Pd$_{3}$In in Pm-3m, #221, +0.75% isotropic strain within the (111) plane by MACE-MPA-0 (machine-learned potential) -> average volume per atom 17 A^3/atom